r2SCAN+rVV10 predicts that triclinic Rb2CuHgBr6 (space group P1) has an atomic volume of 32.0 A^3/atom. PBE predicts that cubic Tl2NiMnO6 (space group Fm-3m) has an atomic volume of 11.2 A^3/atom.